HISS predicts that the (100) face of Ra2GeO4 in #139 (film 10.1 angstroms in thickness) (remark: doubtful: it includes the strain energy of another functional's geometry) has an E_surf of 0.93 J/m2.